First-principles data

| crystal | system | functional | remark | result |
|---|---|---|---|---|
| amorphous Ga-Zn mixed oxide with a molar Ga-to-Zn ratio of 2:1 | Ga atom (bonded to 5 O; 3.58 Å from the defect) at an O vacancy (charge +2; the missing O was bonded to 2 Ga and 1 Zn; nearest metals Zn at 1.9 Å, Ga at 1.9 Å, Ga at 3.0 Å, Zn at 3.3 Å and Ga at 3.5 Å) | HSE06 on r2SCAN geometries | such values missed their lab check; a learned potential made the glass | C_Q(⁷¹Ga) 14.7 MHz |
| amorphous indium gallium zinc oxide with an atomic ratio of In:Ga:Zn = 1:3:2 | Ga atom (bonded to 4 O; 3.58 Å from the defect) at interstitial H (charge -1; as H on metal; nearest metals Zn at 1.7 Å, Zn at 1.7 Å, Ga at 2.6 Å, Ga at 3.0 Å and Zn at 3.6 Å) | LAK on r2SCAN geometries | such values missed their lab check; a learned potential made the glass; usually not the lowest form at this charge | C_Q(⁷¹Ga) 20.0 MHz |
| amorphous indium gallium zinc oxide with an atomic ratio of In:Ga:Zn = 1:3:6 | Ga atom (bonded to 4 O; 3.36 Å from the defect) at an O vacancy holding two H (charge +2; as one H on metal and a hydroxyl; the missing O was bonded to 2 Ga and 1 Zn; nearest metals Ga at 1.8 Å, Ga at 1.9 Å, Zn at 2.6 Å, Zn at 3.2 Å and Ga at 3.4 Å) | r²SCAN | such values missed their lab check; a learned potential made the glass | C_Q(⁷¹Ga) 10.9 MHz; electric-field-gradient (EFG) asymmetry η 0.22 |
| amorphous indium gallium zinc oxide with an atomic ratio of In:Ga:Zn = 1:4:1 | Ga atom (neighbours O at 1.84, 1.88, 1.94 and 1.94 Å; nearest metal Ga at 3.17 Å; 1.95 Å from the defect) at an O vacancy (charge +2; the missing O was bonded to 2 Ga and 2 Zn; nearest metals Ga at 2.0 Å, Zn at 2.4 Å, Ga at 2.8 Å, Zn at 2.9 Å and Zn at 3.3 Å) | HSE06 on r2SCAN geometries | such values missed their lab check; a learned potential made the glass | C_Q(⁷¹Ga) 43.3 MHz; electric-field-gradient (EFG) asymmetry η 0.18 |
| amorphous In-Ga oxide (In:Ga = 1:5) | Ga atom (bonded to 4 O at 1.82 to 1.87 Å) (the 2nd highest in coupling of 3 such), defect-free, quenched sample 4 | r2SCAN with semicore states | such values missed their lab check; a learned potential made the glass | C_Q(⁷¹Ga) 18.0 MHz |
| amorphous Ga-Zn mixed oxide with a molar Ga-to-Zn ratio of 5:1 | Ga atom (bonded to 4 O; to 5 O without the defect; 3.47 Å from the defect) at two interstitial H from a split H2 (charge 0; as one H on metal and a hydroxyl; the metals nearest to either H are Ga at 1.6 Å, Ga at 2.4 Å, Ga at 2.5 Å, Zn at 2.8 Å and Ga at 3.0 Å) | LAK on r2SCAN geometries | such values missed their lab check; a learned potential made the glass | C_Q(⁷¹Ga) 16.5 MHz |
| amorphous Ga2O3 | Ga atom (bonded to 4 O; to 5 O without the defect; 3.76 Å from the defect) at an O vacancy (charge +2; the missing O was bonded to 3 Ga; nearest metals Ga at 1.9 Å, Ga at 1.9 Å, Ga at 2.0 Å, Ga at 3.1 Å and Ga at 3.2 Å) | LAK on r2SCAN geometries | such values missed their lab check; a learned potential made the glass | C_Q(⁷¹Ga) -18.6 MHz |
| amorphous indium gallium zinc oxide with an atomic ratio of In:Ga:Zn = 1:1:4 | Ga atom (bonded to 4 O; 3.56 Å from the defect) at interstitial H (charge -1; as H on metal; nearest metals Zn at 1.6 Å, Zn at 1.8 Å, Zn at 2.7 Å, Zn at 3.0 Å and Ga at 3.1 Å) | LAK on r2SCAN geometries | such values missed their lab check; a learned potential made the glass; usually not the lowest form at this charge | C_Q(⁷¹Ga) -11.9 MHz |
| amorphous In-Ga mixed oxide with a molar In-to-Ga ratio of 1:1 | Ga atom (with a share of the trapped electrons; neighbours O at 1.93, 1.96 and 2.00 Å; nearest metal In at 2.80 Å; 1.57 Å from the defect) at an O vacancy (charge 0; the missing O was bonded to 3 In and 1 Ga; nearest metals Ga at 1.6 Å, In at 2.1 Å, In at 2.6 Å, In at 2.6 Å and Ga at 3.6 Å) | HSE06 on r2SCAN geometries | such values missed their lab check; a learned potential made the glass; the sign means little, as η is near 1 | C_Q(⁷¹Ga) -16.3 MHz; electric-field-gradient (EFG) asymmetry η 0.94 |
| amorphous In-Ga mixed oxide with a molar In-to-Ga ratio of 3:1 | Ga atom (bonded to 4 O; 2.56 Å from the defect) at an O vacancy (charge +2; the missing O was bonded to 2 In and 1 Ga; nearest metals Ga at 2.3 Å, In at 2.5 Å, In at 2.5 Å, Ga at 2.6 Å and In at 2.9 Å) | LAK on r2SCAN geometries | such values missed their lab check; a learned potential made the glass | C_Q(⁷¹Ga) 22.5 MHz |
| amorphous Ga-Zn mixed oxide with a molar Ga-to-Zn ratio of 1:1 | Ga atom (bonded to 4 O; 3.59 Å from the defect) at an O vacancy (charge 0; the missing O was bonded to 2 Ga and 1 Zn; nearest metals Ga at 1.7 Å, Zn at 1.9 Å, Ga at 2.9 Å, Ga at 3.0 Å and Ga at 3.6 Å) | HSE06 on r2SCAN geometries | such values missed their lab check; a learned potential made the glass; includes a lasting rearrangement of the glass | C_Q(⁷¹Ga) -19.5 MHz |
| amorphous indium gallium zinc oxide with an atomic ratio of In:Ga:Zn = 3:2:1 | Ga atom (bonded to 5 O at 1.86 to 2.05 Å), melt-quench model no. 4, without defects | r2SCAN with semicore states | such values missed their lab check; a learned potential made the glass | C_Q(⁷¹Ga) -22.2 MHz |